Calculated properties

When Ti₂PtCuAl₂(11-20) (P-6m2, No. 187) (8.7 Å thin film) is calculated with EAM (force field), the E_surf is 1.25 J/m2.
When Hg substituting for Cu (site 1 of 2) in Cu3PS4 (Pmn21) (1 in 12) is calculated with r²SCAN+rVV10, the theoretical largest energy gap near the Fermi level is 0.601 eV and the theoretical E_gap (HOMO-LUMO) is 0.000 eV.
We ran TM on YTlSSe(11-20) (P6₃mc, No. 186) (10.1 Å thin film) and found that its IP is 4.25 eV.
We ran MACE-MPA-0 (machine-learned potential) on MoMnFeAl (F-43m, No. 216) and found that its arithmetic mean of the Voigt and Reuss shear moduli is 79.16 GPa, its Young's modulus (Voigt–Reuss–Hill average) is 209.0 GPa, its single-crystal elastic constant C11 is 262.1 GPa, its single-crystal elastic constant C12 is 159.3 GPa, its single-crystal elastic constant C44 is 105.8 GPa and its Poisson's ratio (Hill) is 0.320.